Calculated properties

r2SCAN+rVV10 gives monoclinic Y3ZrSb4 [P2/c, #13] a mean Bader basin volume (Y) of 16.6 Å³, a mean Bader basin volume (Zr) of 16.8 Å³ and a mean Bader basin volume (Sb) of 39.5 Å³.
r2SCAN+rVV10 gives monoclinic C12H12O4 [P2_1, #4] a mean Bader basin volume (C) of 9.0 Å³, a mean Bader basin volume (H) of 5.0 Å³ and a mean Bader basin volume (O) of 16.0 Å³.
r2SCAN+rVV10 predicts that monoclinic Ba4AuI2Cl [P2/m, #10] has a mean Bader basin volume (Ba) of 31.5 Å³, a mean Bader basin volume (Au) of 49.4 Å³, a mean Bader basin volume (I) of 51.7 Å³ and a mean Bader basin volume (Cl) of 33.1 Å³.
r2SCAN gives Mg4GeSi [P4/mmm] a mean Bader basin volume (Mg) of 7.2 Å³, a mean Bader basin volume (Ge) of 49.6 Å³ and a mean Bader basin volume (Si) of 49.7 Å³.
r2SCAN predicts that MgFe4B4 [P42/n] has a mean Bader basin volume (Mg) of 6.0 Å³, a mean Bader basin volume (Fe) of 10.9 Å³ and a mean Bader basin volume (B) of 10.1 Å³.
r2SCAN gives tetragonal Sc2Rh5AuB2 [P4/mbm, #127] a mean Bader basin volume (Sc) of 10.1 Å³, a mean Bader basin volume (Rh) of 16.7 Å³, a mean Bader basin volume (Au) of 18.2 Å³ and a mean Bader basin volume (B) of 7.5 Å³.
r2SCAN+rVV10 predicts that C16H24CoN6O12 [P-1] has a mean Bader basin volume (N) of 12.3 Å³, a mean Bader basin volume (H) of 4.8 Å³, a mean Bader basin volume (Co) of 9.4 Å³, a mean Bader basin volume (C) of 7.4 Å³ and a mean Bader basin volume (O) of 16.6 Å³.
r2SCAN+rVV10 predicts that monoclinic C2H12BI3N2 [P2_1/m, #11] has a mean Bader basin volume (C) of 9.8 Å³, a mean Bader basin volume (H) of 6.6 Å³, a mean Bader basin volume (B) of 2.5 Å³, a mean Bader basin volume (N) of 11.4 Å³ and a mean Bader basin volume (I) of 47.2 Å³.
r2SCAN gives tetragonal Ti2Ni9In [P4/mmm, #123] a mean Bader basin volume (Ti) of 8.8 Å³, a mean Bader basin volume (Ni) of 12.2 Å³ and a mean Bader basin volume (In) of 13.9 Å³.
r2SCAN predicts that MoB2O6 [C2] has a mean Bader basin volume (Mo) of 10.4 Å³, a mean Bader basin volume (B) of 1.2 Å³ and a mean Bader basin volume (O) of 14.1 Å³.
r2SCAN predicts that orthorhombic Eu3BeO5 [Pnma, #62] has a mean Bader basin volume (Eu) of 14.9 Å³, a mean Bader basin volume (Be) of 1.3 Å³ and a mean Bader basin volume (O) of 12.7 Å³.
r2SCAN predicts that triclinic KNa2P3O9 [P-1, #2] has a mean Bader basin volume (K) of 19.9 Å³, a mean Bader basin volume (Na) of 8.7 Å³, a mean Bader basin volume (P) of 3.0 Å³ and a mean Bader basin volume (O) of 17.0 Å³.
r2SCAN predicts that tetragonal Ca2CoNi3Ge4 [P-4m2, #115] has a mean Bader basin volume (Ca) of 12.9 Å³, a mean Bader basin volume (Co) of 14.5 Å³, a mean Bader basin volume (Ni) of 15.3 Å³ and a mean Bader basin volume (Ge) of 18.7 Å³.
r2SCAN gives anti-Ruddlesden–Popper Ca4As2O [I4/mmm] a mean Bader basin volume (Ca) of 14.0 Å³, a mean Bader basin volume (As) of 43.6 Å³ and a mean Bader basin volume (O) of 15.1 Å³.
r2SCAN gives monoclinic WAl3 [C2/m, #12] a mean Bader basin volume (W) of 32.6 Å³ and a mean Bader basin volume (Al) of 9.1 Å³.
r2SCAN gives tetragonal Y2MgRu2 [P4/mbm, #127] a mean Bader basin volume (Y) of 16.3 Å³, a mean Bader basin volume (Mg) of 7.9 Å³ and a mean Bader basin volume (Ru) of 32.4 Å³.